Simulation summary

Formula; Method; 1/α at 30.4 nm (TDDFT) [nm]; 1/α at 58.4 nm (TDDFT) [nm]; Reflectivity at 30.4 nm (TDDFT) [%]; Reflectivity at 58.4 nm (TDDFT) [%]
alpha-elemental boron; DFT-r2SCAN; 60.3; 7.0; 1.29; 33.0